Computed values

| Compound | Case | Theory | Remark | ¹⁷O quadrupole coupling constant (C_Q) [MHz] |
|---|---|---|---|---|
| low-density amorphous InGaZnO$_{4}$ (5.53 g/cm³) | O atom (bonded to 2 Ga and 2 Zn at 1.86 to 2.24 Å), pristine, quenched model 6 | LAK on r²SCAN geometries | such values missed their lab check; a learned potential made the glass | -1.99 |